HSE06 predicts that tetragonal HfGe2 in I4/mmm has a calculated Eg of 0.00 eV. As measured, HfGe2 (Cmcm) has a band gap of 0 eV (a metal, no gap).
PET-OMat-S (machine-learned potential) predicts that MoPt2Cd in P4/mmm has a bulk modulus B of 172 GPa.
PET-OMat-S (machine-learned potential) gives CrRu6Sn in P4/mmm (remark: without LO-TO splitting) a highest optical phonon frequency at Γ of 210 cm⁻¹.
LDA predicts that cubic MoMnIrGe in F-43m has a lowest ω_opt(Γ) (< 0 if imaginary) of 176.2 cm⁻¹.
AM05 gives half-Heusler ZrPtPb a bulk modulus B of 130 GPa.
r²SCAN gives tetragonal Nb4Sn3 in I4/mmm an electronic DOS in a window of about ±0.2 eV centered on the Fermi energy of 0.613 states/eV per atom.
WC gives tetragonal PbMn4Se2Te3 in I-4m2 an electronic DOS in a window of about ±0.2 eV centered on the Fermi energy of 0.163 states/eV per atom, a spin polarisation near the Fermi level of -52.85 % and a highest spin magnetic moment among all atomic sites of 4.770 Bohr magnetons.
r2SCAN+rVV10 predicts that hexagonal Mn4AuC2As in P-6m2 has a mean atomic volume of 11.7 Å3/atom.